DFT results

AM05 predicts that a Ba2Mn2OSe2F2(100) slab [I4/mmm, #139] (8.5 Å slab) (remark: doubtful: it includes the strain energy of another functional's geometry) has a surface formation energy of 0.71 J/m2.
AM05 gives the (100) surface of nickel zirconium phosphide (NiZrP2) [P4/nmm, #129] (7.2 Å slab) (remark: doubtful: it includes the strain energy of another functional's geometry) a surface formation energy of 1.89 J/m2.
revTPSS gives the (001) surface of InI [Cmcm] (11.7 Å film) (remark: doubtful: it includes the strain energy of another functional's geometry) a surface formation energy of 0.15 J/m2.
PBE+D3(BJ) gives the (111) surface of cubic Ag2O [Pn-3m] (10.9 Å film) (remark: doubtful: it includes the strain energy of another functional's geometry) a surface formation energy of 0.73 J/m2.
GGA-PBE predicts that an Al2NP(11-20) slab [P3m1, #156] (5.2 Å slab) (remark: doubtful: it includes the strain energy of another functional's geometry) has a surface formation energy of 0.66 J/m2.
PW91 predicts that a t-zirconium(IV) oxide(100) slab (7.2 Å slab) (remark: doubtful: it includes the strain energy of another functional's geometry) has a surface formation energy of 1.02 J/m2. In experiments on ZrO2 (tetragonal, P42/nmc), the mean surface energy is 0.9 J/m² (powder, nanostructure, surface enthalpy, nanocrystalline, area from XRD crystallite size, oxide melt solution calorimetry).
GGA-PBEsol predicts that a CsCl-type ruthenium monoaluminide(110) slab (6.4 Å slab) (remark: doubtful: it includes the strain energy of another functional's geometry) has a surface formation energy of 2.50 J/m2.
PET-OMat-S (machine-learned potential) predicts that a CoNiSi2As2(11-20) slab [R3m, #160] (4.1 Å slab) has a surface formation energy of 0.79 J/m2.
r²SCAN predicts that the (100) surface of thorium bismuth selenide (ThBiSe) [P4/nmm, #129] (10.8 Å slab) has a surface formation energy of 0.52 J/m2.
GGA-PBEsol gives an ordered Ni2Ge0.5Si0.5(100) slab [Pmn2_1, #31] (3.7 Å slab) a surface formation energy of 2.01 J/m2.
PET-OMAD-S (machine-learned potential) gives the (001) surface of tantalum niobium germanide (Ta2NbGe6) [C222, #21] (20.4 Å slab) a surface formation energy of 1.75 J/m2.
GGA-PBEsol gives the (111) surface of Fe (elemental iron) [Fm-3m, #225] (9.8 Å slab) (remark: doubtful) a surface formation energy of 2.97 J/m2. When Fe (phase not stated) is measured, the mean surface energy is 1.95 J/m² (crystal-vapor).